Calculated properties

non-crystalline In-Zn oxide of metal composition In:Zn = 1:1, Zn atom (bonded to 4 O at 1.94 to 2.02 Å), defect-free, quenched sample 7
functional: r²SCAN with semicore states
remark: such values missed their lab check; a learned potential made the glass
quadrupole coupling C_Q of ⁶⁷Zn: 29.7 MHz